Simulation summary

gaseous Mg(SiMe3)2⁺, doublet, cation of: bis(trimethylsilyl)magnesium by ωB97X-D3(BJ) => Hirshfeld partial charge on magnesium 0.49 e, Hirshfeld charge on each trimethylsilyl ligand 0.26 e, Mg Hirshfeld spin population 0.12, Hirshfeld spin population on each trimethylsilyl ligand 0.44